First-principles data

At the DFT-r2SCAN level, 15R-carborundum shows an elastic stiffness C11 of 525 GPa, an elastic stiffness C12 of 109 GPa, an elastic stiffness C13 of 51.6 GPa, an elastic stiffness C33 of 576 GPa, an elastic stiffness C44 of 173 GPa and an elastic stiffness C14 of 11.0 GPa.